Simulation summary

At the optB88-vdW level, the (110) surface of Cr5Ir (space group P4/mmm) (8.0 Å film) (remark: doubtful: it includes the strain energy of another functional's geometry) shows a surface energy γ of 3.1 J/m2. At the HISS level, a (110)-oriented surface of rubidium silver carbide (RbAgC2) (space group P4/mmm) (18.9-Å-thick slab) (remark: doubtful: it includes the strain energy of another functional's geometry) shows a surface energy γ of 0.1 J/m2. At the DFT-HSE06 level, a (100)-oriented surface of CaMgCu intermetallic (space group Pbcm) (17.1-Å-thick slab) (remark: doubtful: it includes the strain energy of another functional's geometry) shows a surface energy γ of 0.6 J/m2. According to DFT-PBEsol, a (110)-oriented surface of NbFe2In intermetallic (space group Fm-3m) (8.6-Å-thick slab) has a surface energy γ of 2.2 J/m2.